{"formula": "Bi2Sb2SeSTe4", "sg": "P2/m", "xc": "rVV10", "shear modulus (VRH average) [GPa]": 19.65, "modulus of elasticity (Hill average) [GPa]": 49.54, "frequency of the highest optical mode at Γ in the computed cell [cm⁻¹]": 167.8, "energy of mixing ΔE_mix (reference states: BiSbSeTe2 and BiSbSTe2, both in space group P2/m) [meV atom⁻¹]": 3.804, "isotropic Poisson ratio (VRH)": 0.260}
{"formula": "Sr2LaYAg2Se6", "sg": "Cm", "xc": "SevenNet-l3i5 (machine-learned potential)", "shear modulus (VRH average) [GPa]": 20.01, "modulus of elasticity (Hill average) [GPa]": 52.62, "isotropic Poisson ratio (VRH)": 0.315, "speed of sound (longitudinal, polycrystalline) [km s⁻¹]": 3.671, "v_t (polycrystal) [km s⁻¹]": 1.908, "θ_D from elastic constants [K]": 210.6}
{"formula": "Zr3TaC", "sg": "Pm-3m", "xc": "SevenNet-l3i5 (machine-learned potential)", "shear modulus (VRH average) [GPa]": 47.81, "modulus of elasticity (Hill average) [GPa]": 128.8, "C11 [GPa]": 243.2, "C12 [GPa]": 88.14, "C44 [GPa]": 34.21, "isotropic Poisson ratio (VRH)": 0.347}
{"formula": "Mg3HgS2Se2", "sg": "Pmm2", "xc": "PBEsol", "shear modulus (VRH average) [GPa]": 15.78, "modulus of elasticity (Hill average) [GPa]": 43.05, "frequency of the highest optical mode at Γ in the computed cell [cm⁻¹]": 336.7, "isotropic Poisson ratio (VRH)": 0.364, "speed of sound (longitudinal, polycrystalline) [km s⁻¹]": 4.226, "v_t (polycrystal) [km s⁻¹]": 1.956}
{"formula": "PdAgN2", "sg": "P63/mmc", "xc": "MACE-MPA-0 (machine-learned potential)", "shear modulus (VRH average) [GPa]": 41.68, "modulus of elasticity (Hill average) [GPa]": 113.3, "C11 [GPa]": 165.2, "C12 [GPa]": 84.42, "C13 [GPa]": 117.8, "C33 [GPa]": 316.9}
{"formula": "SrNiZn2", "sg": "R3m", "xc": "PET-OMat-S (machine-learned potential)", "shear modulus (VRH average) [GPa]": 20.12, "modulus of elasticity (Hill average) [GPa]": 52.90, "C11 [GPa]": 109.6, "C12 [GPa]": 53.12, "C13 [GPa]": 14.15, "C33 [GPa]": 70.23}
{"formula": "Sc2Zr2Cd", "sg": "I4/mmm", "xc": "MACE-MPA-0 (machine-learned potential)", "shear modulus (VRH average) [GPa]": 33.76, "modulus of elasticity (Hill average) [GPa]": 86.73, "C11 [GPa]": 117.4, "C12 [GPa]": 19.85, "C13 [GPa]": 59.84, "C33 [GPa]": 93.03}
{"formula": "Sb2PS2", "sg": "C2/m", "xc": "rVV10", "shear modulus (VRH average) [GPa]": 21.14, "modulus of elasticity (Hill average) [GPa]": 52.67, "frequency of the highest optical mode at Γ in the computed cell [cm⁻¹]": 415.5, "isotropic Poisson ratio (VRH)": 0.246}
{"formula": "Mg2YSnN", "sg": "P4/mmm", "xc": "PET-OMat-S (machine-learned potential)", "shear modulus (VRH average) [GPa]": 58.71, "modulus of elasticity (Hill average) [GPa]": 141.9, "C11 [GPa]": 133.9, "C12 [GPa]": 59.94, "C13 [GPa]": 41.30, "C33 [GPa]": 179.5}
{"formula": "RbCdBiBr3Cl3", "sg": "P1", "xc": "r2SCAN", "shear modulus (VRH average) [GPa]": 4.87, "modulus of elasticity (Hill average) [GPa]": 13.00, "isotropic Poisson ratio (VRH)": 0.334, "speed of sound (longitudinal, polycrystalline) [km s⁻¹]": 2.249, "v_t (polycrystal) [km s⁻¹]": 1.123}
{"formula": "Ti7TaC4", "sg": "R3m", "xc": "GFN1-xTB (tight binding)", "shear modulus (VRH average) [GPa]": 96.32, "modulus of elasticity (Hill average) [GPa]": 249.8, "C11 [GPa]": 332.7, "C12 [GPa]": 144.9, "C13 [GPa]": 132.4, "C33 [GPa]": 361.0}
{"formula": "CaYNi2", "sg": "P4/mmm", "xc": "PET-OMat-S (machine-learned potential)", "shear modulus (VRH average) [GPa]": 26.85, "modulus of elasticity (Hill average) [GPa]": 69.89, "C11 [GPa]": 100.0, "C12 [GPa]": 37.17, "C13 [GPa]": 37.17, "C33 [GPa]": 105.7}
{"formula": "Ti2AuZn", "sg": "I4/mmm", "xc": "PET-OMat-S (machine-learned potential)", "shear modulus (VRH average) [GPa]": 33.19, "modulus of elasticity (Hill average) [GPa]": 90.55, "C11 [GPa]": 143.4, "C12 [GPa]": 78.74, "C13 [GPa]": 98.14, "C33 [GPa]": 180.7}
{"formula": "LuAlB2O6", "sg": "R-3", "xc": "PBEsol", "shear modulus (VRH average) [GPa]": 92.29, "modulus of elasticity (Hill average) [GPa]": 237.1, "C11 [GPa]": 386.6, "C12 [GPa]": 132.4, "C13 [GPa]": 109.9}
{"formula": "Cs2MgI3Br", "sg": "Immm", "xc": "PET-OMAD-S (machine-learned potential)", "shear modulus (VRH average) [GPa]": 5.52, "modulus of elasticity (Hill average) [GPa]": 14.62, "frequency of the highest optical mode at Γ in the computed cell [cm⁻¹]": 182.9, "energy of mixing ΔE_mix (reference states: Cs2MgBr4 and Cs2MgI4, both in space group I4/mmm) [meV atom⁻¹]": -4.978, "isotropic Poisson ratio (VRH)": 0.325, "speed of sound (longitudinal, polycrystalline) [km s⁻¹]": 2.229}
{"formula": "MoNi2", "sg": "Fd-3m", "xc": "HSE06", "remark": "doubtful: a missing or small moment may come from starting with too little spin, or none", "shear modulus (VRH average) [GPa]": 148.8, "modulus of elasticity (Hill average) [GPa]": 376.4, "C11 [GPa]": 441.7, "C12 [GPa]": 178.6, "C44 [GPa]": 161.6}
{"formula": "Ba2Mg2As2O", "sg": "I4/mmm", "xc": "MACE-MPA-0 (machine-learned potential)", "shear modulus (VRH average) [GPa]": 25.88, "modulus of elasticity (Hill average) [GPa]": 62.07, "C11 [GPa]": 77.11, "C12 [GPa]": 33.62, "C13 [GPa]": 16.40, "C33 [GPa]": 42.86}
{"formula": "Fr2CsK3Cl6", "sg": "C2/m", "xc": "PBEsol", "shear modulus (VRH average) [GPa]": 7.69, "modulus of elasticity (Hill average) [GPa]": 19.84, "isotropic Poisson ratio (VRH)": 0.289, "speed of sound (longitudinal, polycrystalline) [km s⁻¹]": 2.733, "v_t (polycrystal) [km s⁻¹]": 1.488}
{"formula": "SrCaAgBi", "sg": "F-43m", "xc": "MACE-MPA-0 (machine-learned potential)", "shear modulus (VRH average) [GPa]": 13.12, "modulus of elasticity (Hill average) [GPa]": 34.37, "C11 [GPa]": 52.91, "C12 [GPa]": 18.82, "C44 [GPa]": 11.00, "isotropic Poisson ratio (VRH)": 0.310}
{"formula": "Au2HgGeTeSSe2", "sg": "P1", "xc": "r2SCAN", "remark": "doubtful: it relaxed to a cell whose proportions differ from the given one's by over 8%", "shear modulus (VRH average) [GPa]": 9.08, "modulus of elasticity (Hill average) [GPa]": 23.92, "isotropic Poisson ratio (VRH)": 0.318, "speed of sound (longitudinal, polycrystalline) [km s⁻¹]": 2.122, "v_t (polycrystal) [km s⁻¹]": 1.097}
{"formula": "Sn3Ge3S4Te2", "sg": "Cm", "xc": "PET-OMAD-S (machine-learned potential)", "shear modulus (VRH average) [GPa]": 18.39, "modulus of elasticity (Hill average) [GPa]": 47.59, "frequency of the highest optical mode at Γ in the computed cell [cm⁻¹]": 236.5, "isotropic Poisson ratio (VRH)": 0.293, "speed of sound (longitudinal, polycrystalline) [km s⁻¹]": 3.385, "v_t (polycrystal) [km s⁻¹]": 1.830}
{"formula": "Rb2KTlBr4", "sg": "P2/m", "xc": "MACE-MPA-0 (machine-learned potential)", "shear modulus (VRH average) [GPa]": 6.31, "modulus of elasticity (Hill average) [GPa]": 16.27, "isotropic Poisson ratio (VRH)": 0.290, "speed of sound (longitudinal, polycrystalline) [km s⁻¹]": 2.378, "v_t (polycrystal) [km s⁻¹]": 1.294, "θ_D from elastic constants [K]": 125.2}
{"formula": "BaSr2Cu6Ga3", "sg": "C2/m", "xc": "MACE-MPA-0 (machine-learned potential)", "shear modulus (VRH average) [GPa]": 23.34, "modulus of elasticity (Hill average) [GPa]": 59.95, "frequency of the highest optical mode at Γ in the computed cell [cm⁻¹]": 203.7, "energy of mixing ΔE_mix (reference states: BaCu2Ga and SrCu2Ga, both in space group R-3m) [meV atom⁻¹]": 2.898, "isotropic Poisson ratio (VRH)": 0.284, "speed of sound (longitudinal, polycrystalline) [km s⁻¹]": 3.709}
{"formula": "SrCaAl4Pt2Pb2", "sg": "Amm2", "xc": "SevenNet-0 (machine-learned potential)", "remark": "doubtful: it relaxed to a cell whose proportions differ from the given one's by over 8%", "shear modulus (VRH average) [GPa]": 13.20, "modulus of elasticity (Hill average) [GPa]": 35.97, "frequency of the highest optical mode at Γ in the computed cell [cm⁻¹]": 337.3, "energy of mixing ΔE_mix (reference states: SrAl2PtPb and CaAl2PtPb, both in space group I4mm) [meV atom⁻¹]": 4.840, "isotropic Poisson ratio (VRH)": 0.362, "speed of sound (longitudinal, polycrystalline) [km s⁻¹]": 2.869}